Computed values

compound & space group & method & remark & top zone-centre optical mode [cm^-1] \\
\hline
AlLi$_3$Sb$_2$ & #72 & r²SCAN+rVV10 & without LO-TO splitting & 410 \\